Simulation summary

[r²SCAN] Li3Te2 (P4/nmm, #129), (112) slab: work function = 4.78 eV
[r2SCAN+D4] Lu2HfO4I2 (I4/mmm, #139), (001) slab: surface energy γ = 0.10 J/m²
[HSE06 defect energies in mass action] Al/N co-doped 4H-SiC (N_Al = 10^20.2 cm⁻³, N_N = 10^19 cm⁻³, T_growth = 1600 °C, anion share = 1): log₁₀ of the hole density in cm⁻³ = 19.14, base-10 logarithm of the compensating charge per cubic centimeter = 18.32, chemical-potential supersaturation = 0.474 eV
[GGA-PBE] BaHfSe3 (P63/mmc, #194): heat of formation = -1.61 eV per atom
[r²SCAN] RaNiSi (Pnma, #62), (101) slab, spin-paired calculation: surface energy γ = 0.64 J/m²
[HSE] MgCdTe2 (R3m, #160): calculated Eg^dir = 2.16 eV
[HSE] KScTe2 (R-3m, #166): calculated bandgap = 1.56 eV
[HSE] Li2Ce4N4Se3 (R3m, #160): calculated Eg^dir = 1.99 eV
[r2SCAN+rVV10] tetragonal Na3SbS4: heat of formation = -0.94 eV per atom
[VASP (PBEsol with hybrid band edges)] Tl-doped SnS (10^19 cm⁻³) grown at 430 °C with an anion share of 0.5: log₁₀ of the hole density in cm⁻³ = 19.00, base-10 logarithm of the compensating charge per cubic centimeter = 13.99
[optB86b-vdW] CuCdI3 (P-3m1, #164), (0001) slab: ionization potential = 5.10 eV
[r2SCAN+rVV10] Ba2TeSe (R-3m, #166): heat of formation = -2.24 eV per atom
[r²SCAN] YBi3(AsO4)4 (P-4, #81): heat of formation = -1.72 eV per atom
[VASP (PBEsol, Makov-Payne)] vacancy on a four-coordinated site in HfO2 for Δμ(O) = −3 eV: thermal ionisation energy of the first trapped electron = 1.83 eV, optical detrapping energy of the first captured electron = 2.94 eV, effective U = 0.350 eV, binding energy E_bind = 0.000 eV
[HSE] HgAs2O6 (P-31m): calculated Eg^dir = 3.52 eV
[VASP (PBE)] 20-micron film of diamond-structure carbon containing 2 × 10¹⁵ dopants per cm³: breakdown voltage = 3530 V, field required for an electron-initiated impact ionization coefficient of 10⁴/cm = 5.71 MV/cm, hole impact ionization threshold energy = 6.28 eV
[r²SCAN] LiYCu2P2 (P-3m1, #164): V/N = 15.0 Å³ per atom
[r2SCAN+U] Ba2NiMnO6 (P-3m1): maximum local moment m_max = 2.56 μ_B, saturation magnetization = 0.00 T, energy of the lowest non-ferromagnetic order relative to the ferromagnetic state = -1 meV per magnetic atom
[r²SCAN] Ba3La4O9 (R3, #146): V/N = 19.8 Å³ per atom
[r²SCAN] Ra5Sc4O11 (I4/mmm, #139): heat of formation = -3.24 eV per atom
[our DFT code (r2SCAN)] MoS2, doped with 10^19 cm⁻³ P, grown at 1100 °C with anion share 0.4 and 10^−3.5 bar of hydrogen, annealed at 425 °C (remark: hydrogen from H2 or its compound with the anion, whichever gives it the lower chemical potential): log₁₀ of the hole density in cm⁻³ = 18.38, log10 of the solid solubility limit in atoms/cm³ = 19.40, chemical-potential supersaturation = -0.146 eV
[r2SCAN+U ΔSCF, scaled to measurement] K2SiF6 (R-3m, #166): estimated lowest Eu²⁺ 4f→5d absorption energy = 3.85 eV
[HSE (33% exact exchange) defect energies in mass action] Zn-doped GaAs (10^18.93 cm⁻³) grown at 750 °C with an anion share of 0.5: log₁₀ of the hole density in cm⁻³ = 18.93, base-10 logarithm of the compensating charge per cubic centimeter = 13.47, chemical-potential supersaturation = -0.381 eV
[r2SCAN+rVV10] BiCuW2O8 (P-1, #2): ρ_calc = 8.14 g/cm³, decomposition energy (negative if stable) = 33 meV/atom, E_coh = 5.77 eV per atom